First-principles data

We ran rVV10 on MoNbSe₃Te in P3m1, No. 156 (biaxially strained by -3% in the (0001) plane, cell otherwise fixed) and found that its density of states within about 0.2 eV of the Fermi level is 0.583 states/eV per atom, its energy relative to the unstrained cell is 23.95 meV/atom and its mean in-plane stress, positive in tension is -5.825 GPa. When SnTi₃ in Pm3̄m, No. 221 is calculated with SevenNet-l3i5 (machine-learned potential) (remark: without LO-TO splitting), the highest zone-center phonon frequency is 187 cm⁻¹. When Mo in Im-3m (+1.6% biaxial strain in the (111) plane) is calculated with OFR2 (remark: doubtful), the energy relative to the unstrained cell is 10.54 meV/atom. When ZnAu in Pmma, No. 51 is calculated with r2SCAN meta-GGA, the density of states within about 0.4 eV of the Fermi level is 0.220 states/eV per atom, the Drude plasma energy (mean over directions) is 9.609 eV and the resistivity times mean free path, ρλ (mean over directions) is 8.302 10⁻¹⁶ Ω m². When Rb₂FCl in R3̄m, No. 166 is calculated with r2SCAN meta-GGA (remark: without LO-TO splitting), the highest zone-center phonon frequency is 190 cm⁻¹. We ran DFT (PBEsol) on zirconium trialuminide in R3̄m, No. 166 and found that its bulk modulus is 109 GPa. When MgAl4As4Se in R3m is calculated with M06-SX, the calculated band gap is 2.08 eV. We ran vdW-DF3-opt1 on Zn2NH in R-3m and found that its density of states within about 0.2 eV of the Fermi level is 0.177 states/eV per atom and its mean Fermi velocity is 3.815 10⁵ m/s. When Mo₂SiP in Pmn2₁, No. 31 is calculated with DFT-LDA, the density of states within about 0.2 eV of the Fermi level is 0.577 states/eV per atom. We ran BEEF-vdW on 1T-niobium diselenide (+5.4% shear, axes [112̄0] and [0001]) and found that its density of states within about 0.2 eV of the Fermi level is 0.641 states/eV per atom, its mean Fermi velocity is 4.254 10⁵ m/s, its energy relative to the unstrained cell is 1.296 meV/atom and its shear stress is 0.323 GPa. When TiTl₂Br₆ in C2/m, No. 12 (lattice parameters set to Tl₂ZrBr₆ values) is calculated with HSE06 hybrid DFT (remark: without LO-TO splitting), the highest zone-center phonon frequency is 252 cm⁻¹. When Ti8Mo2CoNi in I4/mmm is calculated with PET-OMat-S (machine-learned potential), the volume is 15.4 Å³ per atom. When TiSc₂CaO₆ in R3, No. 146 is calculated with r2SCAN meta-GGA, the volume is 11.8 Å³ per atom. When WReSe₃Te in P3m1, No. 156 is calculated with r²SCAN+D3(BJ), the volume is 21.3 Å³ per atom. When AgLaCs₂I₆ in P3̄m1, No. 164 is calculated with r²SCAN+D4, the volume is 44.9 Å³ per atom. When SnTaZrS₆ in P3m1, No. 156 (lattice parameters set to ZrTaSnSe₆ values) is calculated with r2SCAN meta-GGA, the density of states within about 0.2 eV of the Fermi level is 0.308 states/eV per atom. When Ca₄PBiCl₂ in P2/m, No. 10 is calculated with DFT (PBEsol), the hole mass (harmonic mean over directions) is 0.329 m_e, the shear modulus (Hill average) is 15.99 GPa, the Young's modulus (Hill average) is 41.04 GPa, the highest zone-centre vibration of the computed cell is 257.3 cm⁻¹, the Poisson's ratio (Hill average) is 0.283 and the longitudinal speed of sound in a polycrystal is 3.841 km/s. We ran HSE06 hybrid DFT on BiMgPbH in P4/nmm, No. 129 and found that its density of states within about 0.2 eV of the Fermi level is 0.049 states/eV per atom. When SnHf₂ in I4/mcm, No. 140 (lattice parameters set to Hf₂Ge values) is calculated with DFT (PBEsol), the resistivity at 300 K is 19.1 μΩ cm. We ran DFT (PBEsol) on InCu₂Mg₄ in R3̄m, No. 166 and found that its volume is 18.4 Å³ per atom. When BiSc₄Sb₃S₄ in I4mm, No. 107 is calculated with DFT (PBEsol), the volume is 22.1 Å³ per atom. We ran rVV10 on TiZr₃Se₂Te₆ in P2/m, No. 10 (-1% (001) biaxial strain) and found that its lowest optical phonon at the zone centre (negative if imaginary) is 33.85 cm⁻¹. When Cu₂Y₂Zn₂As₃P in Cm, No. 8 (-1% (001) biaxial strain) is calculated with DFT-LDA, the calculated band gap is 0.00 eV. We ran rev-vdW-DF2 on HfZrS4 in P-3m1 (1 + 1 superlattice) (remark: doubtful: two programs disagree under rev-vdW-DF2) and found that its lattice thermal conductivity along the c axis at 300 K is 1.639 W/(m K). When Cd2GeO4 in C2/m is calculated with r2SCAN meta-GGA, the formation energy is -1.41 eV per atom. We ran DFT (PBEsol) on Ga₄InMgSe₈ in F4̄3m, No. 216 and found that its formation energy is -0.54 eV per atom. We ran HISS on SnGaMn in I4mm, No. 107 (biaxially strained by +1.5% in the (001) plane, cell otherwise fixed) and found that its net magnetic moment is 0.00 μB per atom. When SbSO in I4/mmm, No. 139 (uniaxial ε_[110] = +2%, ε_⊥ = 0) is calculated with r²SCAN+D3(BJ)-ATM+SOC, the calculated band gap is 0.00 eV. We ran PET-OMat-S (machine-learned potential) on Zr2TeSe in Imma (remark: doubtful: it includes the strain energy of another functional's geometry) and found that its formation energy is -1.04 eV per atom. When GaAgCs₂Cl₆ in Fm3̄m, No. 225 is calculated with evGW0@r²SCAN, the calculated smallest direct gap is 3.248 eV. When LiLaSTe in R3̄m, No. 166 (+0.75% (101̄0) biaxial strain) is calculated with HSE06 hybrid DFT, the lattice constant a is 4.687 Å, the lattice constant c is 34.88 Å, the density is 4.555 g/cm³, the mean distance to the nearest neighbour is 2.824 Å, the shortest distance from Te to its first shell of neighbours is 2.829 Å and the longest distance from Te to its first shell of neighbours is 2.854 Å. We ran optB88-vdW on SrSn2 in Pnma (remark: doubtful: it includes the strain energy of another functional's geometry) and found that its formation energy is -0.45 eV per atom.